DFT-PBE run on rhombohedral AuInN2 (space group R-3m) finished: average DOS within approximately ±0.2 eV of the Fermi level = 0.577 states/eV per atom, average Fermi velocity = 5.020 10⁵ m/s
DFT-PBEsol run on Ag4S3 (space group R-3m) finished: average DOS within approximately ±0.2 eV of the Fermi level = 0.605 states/eV per atom
DFT (LDA) run on L12 scandium trialuminide finished: average DOS within approximately ±0.2 eV of the Fermi level = 0.300 states/eV per atom, average Fermi velocity = 7.672 10⁵ m/s
DFT-PBEsol run on Sc2ZrAs2Se2 (space group Pmmm), +4.5% biaxial strain in the (010) plane finished: average DOS within approximately ±0.2 eV of the Fermi level = 0.457 states/eV per atom, strain energy = 55.37 meV/atom, ⟨σ∥⟩ (tension positive) = 8.073 GPa
DFT (LDA) run on hexagonal ReMoTe4 (space group P-6m2) finished: average DOS within approximately ±0.2 eV of the Fermi level = 0.672 states/eV per atom, largest single-site spin moment (m_max) = 0.062 μB
DFT-r2SCAN run on tetragonal GePb3 (space group P-4m2) finished: average DOS within approximately ±0.2 eV of the Fermi level = 0.238 states/eV per atom, average Fermi velocity = 7.008 10⁵ m/s
DFT-PBE run on orthorhombic TaW2Si6 (space group Fmmm) finished: average DOS within approximately ±0.2 eV of the Fermi level = 0.267 states/eV per atom
DFT-r2SCAN run on hexagonal ReB2 (space group P63/mmc), +2% uniaxial strain along [1-100], other dimensions held finished: average DOS within approximately ±0.2 eV of the Fermi level = 0.198 states/eV per atom, strain energy = 7.328 meV/atom, uniaxial stress (+ tensile, − compressive) = 12.68 GPa
revPBE run on orthorhombic NiCoFe2B2 (space group Fmm2) finished: average DOS within approximately ±0.2 eV of the Fermi level = 0.900 states/eV per atom, spin polarisation in the vicinity of the Fermi level = -38.37 %, largest single-site spin moment (m_max) = 1.973 μB
WC run on orthorhombic TiHfN2 (space group Pmmn), -1.5% biaxial strain in the (001) plane finished: average DOS within approximately ±0.2 eV of the Fermi level = 0.358 states/eV per atom
LAK run on Nb2CAl (space group R-3m) finished: average DOS within approximately ±0.2 eV of the Fermi level = 0.561 states/eV per atom, average Fermi velocity = 4.303 10⁵ m/s
DFT (LDA) run on rocksalt scandium antimonide (space group Fm-3m) finished: average DOS within approximately ±0.2 eV of the Fermi level = 0.188 states/eV per atom, average Fermi velocity = 6.947 10⁵ m/s